Relaxed structures from a DFT study of these cases:
- Pt on Si's site with added H near the interface of HfO2/SiO2 on Si0.75Ge0.25(001) strained to Si
- Pt on Si's site near the interface of HfO2/SiO2 on Si0.75Ge0.25(001) strained to Si

They can include metastable forms and reference structures, such as a clean host or a free molecule. Learned potentials proposed many of the starting structures, and made any amorphous part.

A periodic cell (Ge22H4Hf33O130PtSi99, charge -1, net moment 1 μB), relaxed in HSE06:
289
Lattice="10.8885 0 0 0 10.8885 0 1.0626 -0.3853 38.1647" pbc="T T T"
O 2.831 2.745 0.081
O 8.302 8.119 0.133
Si 4.032 3.842 0.239
Si 9.464 9.253 0.218
Si 1.587 1.729 0.342
Si 1.986 7.051 0.305
Si 4.053 9.377 0.293
Si 7.193 6.971 0.417
Si 7.482 1.785 0.508
Si 9.117 3.549 0.508
Si 0.23 8.122 1.51
Ge 2.814 0.04 1.56
Si 8.496 0.032 1.643
Si 5.656 2.756 1.619
Si 3.053 5.49 1.64
Ge 5.571 8.166 1.641
Ge 8.284 5.374 1.749
Ge 0.051 2.736 1.772
Si 4.278 1.363 2.951
Ge 1.541 4.198 3.001
Si 9.795 6.775 2.969
Si 1.5 9.504 2.979
Ge 7.002 9.6 2.979
Si 6.891 4.07 3.14
Si 4.318 6.784 3.114
Si 9.746 1.273 3.178
Si 5.597 0.031 4.378
Ge 2.91 2.721 4.364
Si 8.325 2.694 4.425
Si 0.185 5.493 4.438
Ge 8.386 8.144 4.351
Si 2.893 8.178 4.367
Si 5.627 5.448 4.517
Si 0.235 10.823 4.472
Si 1.557 1.35 5.802
Si 6.962 1.35 5.76
Si 4.234 4.088 5.793
Si 9.712 4.08 5.769
Si 1.548 6.839 5.758
Si 7.023 6.806 5.813
Si 4.263 9.534 5.753
Si 9.723 9.502 5.783
Si 2.936 0.017 7.147
Ge 8.341 -0.016 7.15
Ge 5.596 2.703 7.146
Si 5.635 8.175 7.135
Si 11.06 2.714 7.152
Ge 2.877 5.464 7.17
Si 8.401 5.464 7.16
Ge 11.052 8.132 7.18
Si 9.711 1.362 8.545
Si 1.497 4.081 8.541
Ge 6.992 4.12 8.523
Si 4.294 6.824 8.526
Si 6.99 9.485 8.542
Si 4.259 1.339 8.557
Si 9.708 6.781 8.61
Ge 1.547 9.557 8.553
Si 5.654 -0.026 9.877
Si 11.027 0.004 9.929
Si 2.929 2.777 9.862
Si 5.615 5.473 9.906
Ge 8.291 2.677 9.967
Si 11.059 5.412 9.965
Ge 2.939 8.154 9.965
Si 8.34 8.161 9.956
Si 1.572 1.382 11.142
Si 4.402 3.998 11.258
Si 9.651 4.089 11.307
Si 1.561 6.755 11.335
Si 6.972 6.789 11.297
Si 4.354 9.548 11.286
Si 6.798 1.374 11.35
Si 9.658 9.559 11.358
Ge 3.004 0.128 12.54
Ge 11.058 2.654 12.537
Ge 8.279 5.428 12.748
Si 3.069 5.453 12.67
Ge 5.688 8.184 12.738
Si 11.076 8.162 12.699
Si 8.254 0.059 12.79
Pt 5.734 2.832 12.8
Si 1.649 9.584 13.843
Ge 1.596 4.062 13.86
Si 9.751 1.346 14.067
Si 4.415 1.355 14.053
Si 9.723 6.826 14.088
Si 4.266 6.877 14.171
Si 6.976 4.113 14.328
Ge 7.032 9.544 14.332
Si 2.697 2.482 15.195
Si 10.97 5.219 15.224
Si 0.562 0.176 15.261
Si 3.256 8.74 15.314
Si 8.765 3.019 15.376
Si 5.032 10.397 15.391
Si 5.892 5.822 15.512
Si 8.265 7.881 15.636
O 1.613 1.355 15.683
O 9.938 4.083 15.865
O 7.013 6.909 15.998
H 0.861 5.861 16.306
O 3.068 3.289 16.566
O 8.26 2.199 16.711
O 11.224 10.264 16.691
H 5.285 -0.132 16.82
O 2.484 8.633 16.803
O 5.122 5.464 16.915
O 8.953 8.123 17.124
Si 1.307 9.374 17.648
O 6.499 3.566 18.049
Si 2.608 3.384 18.101
Si 7.889 2.744 18.174
O 10.078 5.946 18.17
O 1.093 3.995 18.253
Si 5.327 4.657 18.276
Si 9.827 7.534 18.353
O 11.253 8.287 18.397
O 2.681 1.916 18.749
O 9.232 3.519 18.699
O 3.846 4.203 18.788
Si 10.529 4.519 18.802
O 2.003 10.268 18.815
O 7.476 1.543 19.157
O 5.952 5.559 19.475
Si 2.076 0.753 19.659
O 9.045 7.757 19.797
O 0.567 1.244 20.04
O 6.671 10.093 20.144
Si 7.538 0.565 20.417
O 10.742 4.756 20.384
O 9.126 0.256 20.63
O 2.928 0.582 21.023
Si 6.378 5.181 20.982
Si 10.402 1.026 21.212
O 7.821 4.541 21.289
Si 9.204 7.985 21.389
Hf 6.002 8.795 21.443
O 5.276 4.155 21.619
O 6.362 6.654 21.684
O 7.072 1.217 21.812
O 3.249 5.766 21.841
O 10.348 8.952 21.81
Hf 9.727 4.468 21.972
O 10.048 2.412 22.058
O 4.161 8.234 22.067
O 9.326 6.575 22.244
O 7.846 8.546 22.196
O 2.842 3.156 22.34
O 1.562 7.715 22.319
Si 3.881 4.373 22.363
O 11.065 0.285 22.496
Si 3.02 7.194 22.541
O 5.432 10.247 22.74
Hf 3.128 1.04 22.924
O 11.276 4.806 23.32
Hf 0.705 9.243 23.3
Hf 7.576 6.623 23.483
O 2.605 9.966 23.451
Hf 6.578 0.845 23.688
O 4.884 1.927 23.737
O 1.589 1.823 23.894
O 3.837 4.6 24.019
O 6.468 5.002 24
Hf 10.439 1.548 24.104
O 8.854 4.865 24.12
O 8.409 1.982 24.172
O 3.347 7.209 24.215
O 5.881 7.598 24.227
Hf 1.842 3.831 24.344
Hf 4.452 9.188 24.286
O 11.462 7.832 24.829
Hf 10.421 6.036 24.889
O 8.721 7.438 24.948
O 10.639 10.616 24.896
O 6.221 10.149 25.061
O 3.715 0.327 25.247
Hf 7.502 3.606 25.18
Hf 5.041 5.914 25.16
O 11.002 3.06 25.425
O 1.37 5.484 25.624
O 6.572 1.674 25.691
Hf 4.534 2.183 25.868
O 2.713 3.006 26.061
O 5.585 4.003 26.105
Hf 2.155 7.314 26.175
O 3.708 8.77 26.191
O 6.694 6.264 26.502
O 3.751 6.021 26.676
O 8.61 9.762 26.686
O 9.784 5.994 26.768
Hf 6.827 -0.248 26.917
Hf 8.299 7.573 26.944
Hf 10.529 10.425 26.949
O 1.458 0.767 27.023
O 1.281 9.117 27.039
O 7.985 3.748 27.078
Hf 3.023 10.465 27.076
O 9.93 1.45 27.211
Hf 0.935 2.704 27.321
O 4.694 0.898 27.517
O 6.502 8.822 27.727
Hf 6.508 4.91 28.062
O 1.942 6.897 28.233
O 9.972 7.926 28.186
O 7.261 1.134 28.347
O 10.386 3.908 28.364
Hf 8.872 2.493 28.545
O 2.237 3.779 28.484
O 4.904 3.678 28.64
Hf 3.376 5.461 28.657
O 8.023 6.164 28.711
Hf 9.955 5.851 28.908
O 5.214 6.392 29.011
O 2.771 9.71 29.043
O 10.62 10.321 29.03
Hf 0.828 8.502 29.14
Hf 5.592 1.875 29.364
O 0.917 1.86 29.521
O 7.294 3.455 29.574
Hf 5.763 8.328 29.553
O 5.405 10.48 29.816
O 3.726 1.501 30.058
O 11.064 6.925 30.273
O 9.266 1.862 30.432
Hf 2.352 2.962 30.364
O 2.89 5.095 30.539
O 7.374 8.202 30.535
Hf 10.889 0.474 30.744
Hf 3.61 10.361 30.689
O 9.538 4.637 30.914
O 0.891 9.345 31.048
O 4.411 8.475 31.06
O 5.848 2.485 31.406
Hf 7.925 3.228 31.564
O 1.941 0.831 31.759
O 1.058 3.672 31.823
Si 10.577 4.48 32.129
Si 7.71 8.392 32.1
O 3.503 3.373 32.222
O 7.067 4.911 32.242
Hf 11.156 7.851 32.308
O 9.874 0.084 32.436
O 2.393 7.2 32.42
O 9.167 7.828 32.354
O 7.464 9.936 32.478
Hf 2.511 5.173 32.62
Si 4.823 2.585 32.674
O 7.807 1.688 32.787
O 11.237 5.796 32.775
O 6.504 7.576 32.915
O 3.207 9.825 32.861
O 4.244 1.102 33.028
Si 8.407 0.232 33.086
O 4.728 5.94 33.1
Hf 4.05 7.938 33.127
Si 2.736 0.459 33.151
O 9.765 3.568 33.232
Si 6.375 5.926 33.252
O 5.42 3.294 34.011
O 11.174 8.701 34.096
O 1.909 0.767 34.461
O 2.44 5.186 34.576
O 8.256 0.047 34.705
O 7.181 5.826 34.662
Si 9.975 3.41 34.896
O 3.413 7.591 34.976
O 11.501 2.863 35.228
O 8.784 2.476 35.414
O 9.619 4.886 35.43
O 9.255 7.438 35.4
O 3.476 2.508 35.48
Si 5.1 2.767 35.54
Si 10.747 8.116 35.531
Si 1.945 1.933 35.599
Si 8.478 6.038 35.63
Si 2.437 6.431 35.604
Si 7.796 1.216 35.72
O 6.186 1.541 35.654
O 11.818 6.958 35.868
O 5.431 3.753 36.791
O 10.803 9.179 36.781
O 1.856 1.232 37.048
O 2.833 5.856 37.069
O 7.857 5.967 37.12
O 8.106 0.757 37.22
H 5.764 9.564 37.248
H 10.658 3.587 37.343
O 3.998 7.901 37.977

A periodic cell (Ge22H4Hf33O130PtSi99, charge -1, net moment 3 μB), relaxed in HSE06:
289
Lattice="10.8885 0 0 0 10.8885 0 1.0626 -0.3853 38.1647" pbc="T T T"
O 2.845 2.755 0.088
O 8.318 8.128 0.138
Si 4.047 3.852 0.244
Si 9.479 9.262 0.222
Si 1.602 1.738 0.349
Si 2.003 7.063 0.31
Si 4.071 9.386 0.3
Si 7.208 6.98 0.422
Si 7.499 1.794 0.515
Si 9.134 3.558 0.513
Si 0.248 8.134 1.517
Ge 2.831 0.051 1.566
Si 5.675 2.768 1.626
Si 3.069 5.503 1.648
Ge 5.589 8.177 1.65
Si 8.515 0.041 1.651
Ge 0.068 2.747 1.78
Ge 8.303 5.384 1.753
Si 4.3 1.373 2.956
Ge 1.558 4.209 3.01
Si 9.813 6.785 2.976
Si 1.519 9.516 2.989
Ge 7.022 9.609 2.99
Si 6.911 4.084 3.148
Si 4.334 6.797 3.125
Si 9.767 1.283 3.188
Si 5.617 0.042 4.388
Ge 2.936 2.735 4.369
Si 8.344 2.706 4.433
Si 0.201 5.504 4.448
Si 2.913 8.195 4.381
Ge 8.406 8.152 4.362
Si 5.648 5.463 4.527
Si 0.26 10.838 4.485
Si 1.593 1.365 5.81
Si 6.978 1.365 5.768
Si 4.257 4.102 5.802
Si 9.728 4.09 5.783
Si 7.04 6.82 5.831
Si 1.567 6.851 5.766
Si 4.286 9.55 5.774
Si 9.743 9.515 5.788
Si 2.973 0.046 7.175
Ge 8.36 -0.001 7.151
Si 0.209 2.73 7.152
Ge 5.613 2.715 7.16
Ge 2.902 5.481 7.176
Si 8.405 5.463 7.18
Ge 11.071 8.145 7.185
Si 5.657 8.192 7.159
Si 9.751 1.371 8.527
Si 4.321 6.828 8.546
Si 4.294 1.37 8.605
Si 1.53 4.098 8.55
Ge 7 4.115 8.562
Si 9.719 6.791 8.606
Si 7.005 9.522 8.562
Ge 1.576 9.569 8.551
Si 5.706 0.026 9.936
Si 11.046 0.005 9.92
Si 2.95 2.809 9.905
Si 5.616 5.466 9.949
Si 8.357 8.177 9.948
Ge 8.356 2.677 9.959
Si 11.087 5.44 9.957
Ge 2.968 8.178 9.968
Si 1.569 1.398 11.137
Si 9.689 4.108 11.289
Si 1.549 6.811 11.329
Si 6.98 6.817 11.287
Si 4.38 9.573 11.295
Si 6.984 1.345 11.411
Si 4.315 4.108 11.364
Si 9.701 9.538 11.351
Ge 2.983 0.128 12.526
Ge 11.055 2.655 12.541
Pt 5.654 2.736 12.741
Si 2.978 5.535 12.689
Ge 8.314 5.459 12.702
Ge 5.684 8.185 12.746
Si 11.092 8.181 12.7
Si 8.335 -0.025 12.789
Ge 1.575 4.066 13.872
Si 1.651 9.599 13.864
Si 9.756 1.32 14.06
Si 4.332 1.356 14.076
Si 6.954 4.077 14.14
Si 9.733 6.841 14.069
Si 4.24 6.895 14.179
Ge 7.031 9.525 14.342
Si 2.647 2.481 15.218
Si 10.918 5.202 15.211
Si 0.544 0.182 15.282
Si 8.7 2.993 15.302
Si 3.26 8.757 15.333
Si 5.866 5.749 15.437
Si 5.038 10.411 15.387
Si 8.246 7.835 15.618
O 1.545 1.388 15.745
O 9.831 4.094 15.804
O 7.048 6.776 15.913
H 0.785 5.82 16.323
O 3.055 3.293 16.573
O 8.166 2.219 16.652
O 11.193 10.243 16.693
H 5.291 -0.098 16.81
O 2.475 8.639 16.814
O 5.143 5.383 16.865
O 8.904 8.076 17.122
Si 1.28 9.361 17.652
Si 7.866 2.714 18.149
Si 2.59 3.382 18.106
O 6.468 3.525 18.116
O 1.071 3.982 18.245
O 10.044 5.92 18.179
Si 5.312 4.642 18.268
Si 9.796 7.509 18.349
O 11.224 8.262 18.38
O 9.222 3.477 18.657
O 2.669 1.914 18.756
O 3.822 4.218 18.785
Si 10.504 4.49 18.796
O 1.965 10.262 18.82
O 7.503 1.479 19.109
O 5.93 5.573 19.453
Si 2.054 0.75 19.659
O 9.027 7.749 19.796
O 11.436 1.248 20.042
O 6.663 10.071 20.136
Si 7.531 0.543 20.402
O 10.714 4.716 20.379
O 9.115 0.234 20.645
O 2.909 0.572 21.02
Si 6.366 5.179 20.957
Si 10.389 1.017 21.216
O 7.807 4.534 21.262
Si 9.192 7.976 21.388
Hf 5.992 8.782 21.44
O 5.264 4.155 21.6
O 6.355 6.646 21.673
O 7.05 1.214 21.785
O 3.236 5.759 21.837
O 10.337 8.94 21.811
Hf 9.705 4.454 21.973
O 10.03 2.4 22.064
O 4.15 8.226 22.065
O 9.313 6.564 22.239
O 7.836 8.538 22.199
O 2.834 3.149 22.333
O 1.552 7.708 22.319
Si 3.873 4.367 22.354
O 11.06 0.277 22.497
Si 3.009 7.187 22.54
O 5.423 10.24 22.732
Hf 3.116 1.033 22.918
O 11.264 4.797 23.314
Hf 0.696 9.236 23.299
O 2.596 9.959 23.449
Hf 7.565 6.616 23.48
Hf 6.569 0.842 23.67
O 4.874 1.92 23.727
O 1.58 1.819 23.89
O 3.831 4.593 24.011
O 6.458 4.994 23.995
Hf 10.431 1.542 24.105
O 8.842 4.857 24.116
O 8.398 1.974 24.164
O 3.338 7.202 24.213
O 5.872 7.591 24.221
Hf 1.834 3.827 24.337
Hf 4.444 9.183 24.282
O 11.453 7.826 24.829
Hf 10.413 6.029 24.884
O 8.713 7.43 24.943
O 10.634 10.611 24.897
O 6.215 10.148 25.05
O 3.707 0.322 25.243
Hf 7.491 3.598 25.178
Hf 5.032 5.906 25.156
O 10.995 3.056 25.423
O 1.363 5.479 25.617
O 6.562 1.67 25.681
Hf 4.525 2.176 25.86
O 2.705 3.003 26.056
O 5.575 3.997 26.103
Hf 2.148 7.309 26.172
O 3.701 8.765 26.187
O 6.688 6.26 26.498
O 3.743 6.015 26.674
O 8.605 9.758 26.681
O 9.778 5.991 26.765
Hf 6.823 -0.25 26.907
Hf 8.294 7.569 26.939
Hf 10.524 10.42 26.95
O 1.454 0.764 27.024
O 1.276 9.113 27.038
O 7.978 3.744 27.074
Hf 3.018 10.461 27.074
O 9.925 1.446 27.209
Hf 0.932 2.702 27.32
O 4.687 0.897 27.513
O 6.496 8.823 27.723
Hf 6.504 4.908 28.061
O 1.935 6.893 28.23
O 9.969 7.925 28.182
O 7.255 1.133 28.339
O 10.381 3.905 28.361
Hf 8.868 2.49 28.542
O 2.234 3.777 28.483
O 4.901 3.679 28.644
Hf 3.373 5.46 28.657
O 8.02 6.163 28.709
Hf 9.952 5.85 28.905
O 5.211 6.393 29.009
O 2.769 9.706 29.04
O 10.617 10.318 29.031
Hf 0.826 8.5 29.139
Hf 5.589 1.873 29.363
O 0.916 1.859 29.523
O 7.293 3.454 29.572
Hf 5.762 8.33 29.552
O 5.401 10.481 29.816
O 3.724 1.5 30.059
O 11.059 6.925 30.271
O 9.262 1.859 30.429
Hf 2.351 2.962 30.364
O 2.887 5.096 30.539
O 7.374 8.208 30.534
Hf 10.888 0.474 30.744
Hf 3.606 10.36 30.689
O 9.54 4.634 30.916
O 0.894 9.345 31.047
O 4.412 8.476 31.059
O 5.849 2.484 31.406
Hf 7.925 3.228 31.562
O 1.942 0.831 31.762
O 1.06 3.672 31.827
Si 10.58 4.48 32.131
Si 7.712 8.396 32.1
O 3.507 3.375 32.222
O 7.071 4.911 32.245
Hf 11.159 7.852 32.309
O 9.877 0.086 32.438
O 2.397 7.2 32.421
O 9.17 7.832 32.353
O 7.467 9.939 32.483
Hf 2.514 5.174 32.624
Si 4.826 2.586 32.676
O 7.811 1.691 32.789
O 11.24 5.797 32.775
O 6.508 7.578 32.915
O 3.209 9.827 32.862
O 4.247 1.103 33.031
Si 8.41 0.235 33.09
O 4.733 5.941 33.104
Hf 4.054 7.94 33.127
Si 2.739 0.46 33.153
O 9.77 3.57 33.237
Si 6.38 5.928 33.255
O 5.426 3.294 34.013
O 11.18 8.702 34.097
O 1.916 0.77 34.467
O 2.445 5.191 34.58
O 8.262 0.052 34.71
O 7.188 5.832 34.665
Si 9.983 3.415 34.901
O 3.419 7.597 34.977
O 11.51 2.866 35.233
O 8.793 2.48 35.419
O 9.626 4.891 35.434
O 9.262 7.444 35.403
O 3.485 2.513 35.485
Si 5.109 2.772 35.545
Si 10.755 8.121 35.534
Si 1.954 1.937 35.604
Si 8.486 6.044 35.634
Si 2.444 6.437 35.608
Si 7.805 1.221 35.727
O 6.195 1.546 35.661
O 11.825 6.963 35.872
O 5.441 3.76 36.794
O 10.815 9.186 36.783
O 1.868 1.239 37.056
O 2.845 5.868 37.074
O 7.867 5.976 37.126
O 8.119 0.764 37.228
H 10.677 3.595 37.349
H 5.784 9.574 37.257
O 4.018 7.91 37.982

A periodic cell (Ge22H4Hf33O130PtSi99, charge -2), relaxed in HSE06:
289
Lattice="10.8885 0 0 0 10.8885 0 1.0626 -0.3853 38.1647" pbc="T T T"
O 2.841 2.752 0.059
O 8.313 8.124 0.112
Si 4.04 3.852 0.239
Si 9.472 9.262 0.22
Si 1.599 1.738 0.347
Si 1.996 7.064 0.312
Si 4.063 9.384 0.296
Si 7.202 6.982 0.42
Si 7.49 1.793 0.514
Si 9.126 3.557 0.51
Si 0.24 8.135 1.514
Si 8.505 0.04 1.647
Ge 2.826 0.05 1.564
Si 5.665 2.769 1.617
Si 3.061 5.5 1.643
Ge 5.582 8.178 1.646
Ge 0.064 2.749 1.774
Ge 8.297 5.386 1.75
Si 4.29 1.381 2.954
Ge 1.553 4.209 3.01
Si 9.806 6.788 2.974
Si 1.511 9.515 2.986
Ge 7.013 9.611 2.988
Si 6.904 4.078 3.143
Si 4.33 6.792 3.119
Si 9.76 1.282 3.182
Si 5.612 0.054 4.382
Ge 2.922 2.732 4.376
Si 8.341 2.707 4.431
Si 0.197 5.508 4.445
Si 2.906 8.191 4.374
Ge 8.399 8.155 4.362
Si 5.639 5.453 4.521
Si 0.247 10.835 4.481
Si 1.568 1.361 5.816
Si 6.979 1.368 5.772
Si 4.248 4.098 5.806
Si 9.731 4.092 5.78
Si 7.034 6.811 5.816
Si 1.562 6.851 5.768
Si 9.735 9.516 5.794
Si 4.275 9.561 5.752
Si 5.649 8.199 7.119
Si 2.952 0.036 7.163
Ge 8.363 0.006 7.165
Ge 5.611 2.715 7.164
Si 11.08 2.729 7.173
Ge 2.889 5.475 7.182
Si 8.412 5.468 7.168
Ge 11.066 8.145 7.19
Ge 7.006 4.133 8.546
Si 4.304 6.867 8.511
Si 7.005 9.493 8.537
Si 4.276 1.351 8.583
Si 9.722 1.391 8.574
Si 1.533 4.079 8.571
Si 9.723 6.786 8.615
Ge 1.555 9.577 8.566
Si 5.668 -0.037 9.883
Si 3.002 2.82 9.916
Si 5.63 5.537 9.881
Si 11.057 0.038 9.95
Ge 8.263 2.661 10.008
Si 11.067 5.409 9.971
Ge 2.938 8.161 9.975
Si 8.367 8.188 9.952
Si 1.623 1.403 11.17
Si 4.518 4.076 11.288
Si 9.65 4.092 11.312
Si 1.559 6.756 11.347
Si 6.995 6.824 11.286
Si 4.354 9.552 11.297
Si 6.752 1.354 11.397
Si 9.678 9.579 11.367
Ge 11.063 2.654 12.543
Ge 3.029 0.123 12.589
Si 3.08 5.452 12.648
Ge 8.296 5.467 12.74
Ge 5.683 8.179 12.743
Si 11.085 8.174 12.699
Si 8.243 0.047 12.784
Pt 5.655 2.767 12.83
Ge 1.635 4.035 13.863
Si 1.646 9.578 13.857
Si 4.465 1.267 14.143
Si 9.732 1.342 14.062
Si 9.745 6.837 14.08
Si 6.93 4.149 14.214
Si 4.255 6.854 14.169
Ge 7.024 9.532 14.346
Si 2.717 2.424 15.201
Si 10.972 5.2 15.196
Si 0.545 0.175 15.266
Si 8.705 3.047 15.307
Si 3.234 8.686 15.325
Si 5.914 5.817 15.482
Si 5.009 10.301 15.461
Si 8.267 7.872 15.626
O 1.568 1.368 15.721
O 9.894 4.093 15.822
O 7.018 6.904 16.018
H 0.834 5.823 16.312
O 3.072 3.269 16.569
O 8.195 2.245 16.666
O 11.206 10.251 16.701
O 2.447 8.578 16.819
O 5.145 5.429 16.892
H 5.276 10.607 16.902
O 8.947 8.125 17.13
Si 1.289 9.355 17.645
Si 7.878 2.739 18.149
Si 2.603 3.383 18.089
O 6.477 3.547 18.141
O 1.084 3.985 18.249
O 10.064 5.943 18.183
Si 5.313 4.659 18.269
Si 9.813 7.533 18.351
O 11.233 8.293 18.435
O 9.227 3.504 18.685
O 2.68 1.926 18.772
O 3.826 4.222 18.787
Si 10.519 4.508 18.781
O 2.002 10.26 18.805
O 7.52 1.501 19.12
O 5.921 5.585 19.473
Si 2.066 0.744 19.641
O 9.027 7.747 19.806
O 11.442 1.228 20.031
O 6.671 10.082 20.14
Si 7.538 0.557 20.399
O 10.73 4.735 20.374
O 9.116 0.234 20.666
O 2.91 0.571 21.017
Si 6.364 5.178 20.963
Si 10.401 1.014 21.209
O 7.808 4.544 21.283
Si 9.194 7.975 21.391
Hf 5.999 8.778 21.422
O 5.268 4.148 21.612
O 6.348 6.643 21.69
O 7.048 1.225 21.785
O 3.239 5.761 21.84
O 10.329 8.945 21.833
Hf 9.717 4.459 21.952
O 10.045 2.401 22.058
O 4.158 8.229 22.08
O 7.832 8.53 22.199
O 2.829 3.153 22.334
O 9.323 6.565 22.252
O 1.557 7.713 22.318
Si 3.873 4.366 22.353
O 11.08 0.282 22.493
Si 3.013 7.188 22.541
O 5.44 10.23 22.728
Hf 3.111 1.035 22.905
O 11.264 4.797 23.315
Hf 0.702 9.241 23.3
Hf 7.565 6.607 23.476
O 2.605 9.962 23.452
Hf 6.57 0.841 23.661
O 4.871 1.912 23.722
O 1.584 1.821 23.896
O 3.831 4.589 24.013
O 6.457 4.987 24
Hf 10.434 1.546 24.094
O 8.843 4.857 24.125
O 8.402 1.973 24.162
O 3.337 7.198 24.215
O 5.874 7.583 24.235
Hf 1.834 3.828 24.336
Hf 4.453 9.178 24.274
O 11.455 7.83 24.829
Hf 10.412 6.033 24.877
O 8.711 7.431 24.943
O 10.634 10.615 24.894
O 6.216 10.147 25.049
Hf 7.496 3.596 25.176
Hf 5.033 5.903 25.158
O 3.709 0.322 25.252
O 10.995 3.054 25.423
O 1.361 5.481 25.616
O 6.562 1.669 25.676
Hf 4.524 2.174 25.853
O 2.706 3.004 26.058
O 5.578 3.995 26.11
Hf 2.149 7.31 26.169
O 3.702 8.764 26.184
O 6.688 6.26 26.503
O 3.742 6.014 26.674
O 8.606 9.759 26.679
O 9.779 5.994 26.762
Hf 6.825 -0.246 26.902
Hf 8.294 7.568 26.935
Hf 10.526 10.421 26.945
O 1.455 0.763 27.023
O 1.277 9.115 27.037
O 7.979 3.744 27.075
Hf 3.021 10.46 27.071
O 9.926 1.446 27.21
Hf 0.933 2.702 27.316
O 4.69 0.901 27.514
O 6.492 8.828 27.72
Hf 6.504 4.907 28.06
O 1.937 6.895 28.229
O 9.968 7.926 28.18
O 7.256 1.134 28.337
O 10.382 3.906 28.358
Hf 8.869 2.491 28.541
O 2.232 3.78 28.48
O 4.899 3.685 28.649
Hf 3.374 5.461 28.656
O 8.021 6.161 28.708
Hf 9.953 5.85 28.901
O 5.21 6.396 29.008
O 2.77 9.707 29.041
O 10.617 10.319 29.028
Hf 0.825 8.5 29.137
Hf 5.589 1.873 29.36
O 0.915 1.86 29.52
Hf 5.759 8.332 29.547
O 7.293 3.453 29.57
O 5.402 10.487 29.817
O 3.721 1.502 30.053
O 11.061 6.923 30.267
O 9.264 1.86 30.426
Hf 2.35 2.964 30.361
O 2.885 5.096 30.537
O 7.371 8.208 30.527
Hf 10.887 0.474 30.741
Hf 3.607 10.363 30.688
O 9.539 4.635 30.909
O 0.889 9.344 31.044
O 4.41 8.479 31.055
O 5.845 2.487 31.401
Hf 7.923 3.229 31.561
O 1.939 0.83 31.756
O 1.056 3.671 31.822
Si 10.576 4.479 32.126
Si 7.71 8.393 32.094
O 3.503 3.374 32.218
O 7.066 4.913 32.236
O 9.167 7.827 32.342
Hf 11.157 7.852 32.309
O 9.873 0.086 32.433
O 2.393 7.2 32.415
O 7.466 9.936 32.475
Hf 2.51 5.173 32.623
Si 4.822 2.585 32.672
O 7.805 1.686 32.777
O 11.237 5.795 32.77
O 6.504 7.577 32.907
O 3.204 9.825 32.857
O 4.244 1.099 33.017
Si 8.406 0.233 33.086
Si 2.734 0.46 33.149
O 4.729 5.941 33.096
Hf 4.05 7.939 33.127
O 9.761 3.57 33.227
Si 6.377 5.927 33.251
O 5.423 3.293 34.006
O 11.17 8.707 34.089
O 1.909 0.769 34.459
O 2.445 5.193 34.575
O 8.254 0.051 34.702
O 7.184 5.83 34.657
Si 9.976 3.414 34.897
O 3.413 7.596 34.969
O 11.504 2.865 35.216
O 8.782 2.479 35.401
O 9.62 4.892 35.421
O 9.255 7.444 35.386
O 3.478 2.513 35.463
Si 5.102 2.772 35.542
Si 10.746 8.124 35.53
O 6.187 1.544 35.648
Si 1.948 1.936 35.6
Si 8.48 6.045 35.632
Si 2.438 6.437 35.608
Si 7.797 1.22 35.724
O 11.816 6.961 35.85
O 5.435 3.764 36.782
O 10.811 9.186 36.775
O 1.863 1.239 37.046
O 2.834 5.869 37.069
O 7.861 5.976 37.118
O 8.115 0.765 37.219
H 5.774 9.566 37.246
H 10.656 3.585 37.336
O 4.012 7.907 37.968
